Crystal  Case  Theory  Total spin squared ⟨S²⟩ at an interatomic distance of 0.25 Å  Total spin squared ⟨S²⟩ at an interatomic distance of 0.3 Å  Total spin squared ⟨S²⟩ at an interatomic distance of 0.35 Å  Total spin squared ⟨S²⟩ at an interatomic distance of 0.45 Å  Total spin squared ⟨S²⟩ at an interatomic distance of 0.5 Å  Total spin squared ⟨S²⟩ at an interatomic distance of 0.6 Å
isolated neutral P–Sb atom pair  different orbitals for different spins, lowest state found  scalar-relativistic r²SCAN  0.00  0.00  0.00  2.05  2.01  0.00